Calculated properties

At the r²SCAN level, KAu4In6 (space group P-6m2) shows a L* value of 88, an a* value of 2, a yellowness (b*) of 1 and a C* value in CIELAB color space of 2.
According to r²SCAN, Sc2Pt3Al (space group R-3m) has a L* value of 75, an a* value of 3, a yellowness (b*) of -4 and a C* value in CIELAB color space of 5.
According to r²SCAN, MnRhAs (space group P-62m) has a L* value of 75, an a* value of 1, a yellowness (b*) of 0.00 and a C* value in CIELAB color space of 1.
According to r²SCAN, Ba3Al2 (space group Cmmm) has a L* value of 74, an a* value of 0.00, a yellowness (b*) of 4 and a C* value in CIELAB color space of 4.
At the r²SCAN level, Zr3Zn2 (space group P4/mmm) shows a L* value of 79, an a* value of 0.00, a yellowness (b*) of 1 and a C* value in CIELAB color space of 1.
At the r²SCAN level, HfTiMoAl (space group F-43m) shows a L* value of 76, an a* value of 1, a yellowness (b*) of -3 and a C* value in CIELAB color space of 3.
At the r²SCAN level, SrAg4Sb2 (space group R-3m) shows a L* value of 76, an a* value of 0.00, a yellowness (b*) of 3 and a C* value in CIELAB color space of 3.
According to r²SCAN, MgAuZnGa (space group R3m) has a L* value of 82, an a* value of 1, a yellowness (b*) of 4 and a C* value in CIELAB color space of 4.
According to r²SCAN, MnRuSi2 (space group P4/mmm) has a L* value of 70, an a* value of -1, a yellowness (b*) of -10 and a C* value in CIELAB color space of 10.
At the r²SCAN level, YMgPd4Ga2 (space group R-3m) shows a L* value of 80, an a* value of 8, a yellowness (b*) of 21 and a C* value in CIELAB color space of 22.
According to r²SCAN, Ca2Ir4GaGe3 (space group P-4m2) has a L* value of 78, an a* value of 4, a yellowness (b*) of 0.00 and a C* value in CIELAB color space of 4.
At the r²SCAN level, Ca2Ir4SnGe3 (space group P-4m2) shows a L* value of 78, an a* value of 2, a yellowness (b*) of 3 and a C* value in CIELAB color space of 4.
At the r²SCAN level, SrAgGa2Ge (space group Imm2) shows a L* value of 80, an a* value of -5, a yellowness (b*) of -1 and a C* value in CIELAB color space of 5.
At the r²SCAN level, LaAg3In2 (space group Cmmm) shows a L* value of 80, an a* value of 3, a yellowness (b*) of 6 and a C* value in CIELAB color space of 7.
At the r²SCAN level, Hf2Rh (space group I4/mmm) shows a L* value of 79, an a* value of -6, a yellowness (b*) of 4 and a C* value in CIELAB color space of 7.
At the r²SCAN level, Ru2Rh3Pt4 (space group C2/m) shows a L* value of 91, an a* value of -1, a yellowness (b*) of 2 and a C* value in CIELAB color space of 2.